Calculations on strontium lanthanum zinc oxide (SrLa$_{2}$ZnO$_{5}$) (space group I4/mcm) (non-spin-polarized) with r²SCAN yield a theoretical least direct gap of 3.99 eV.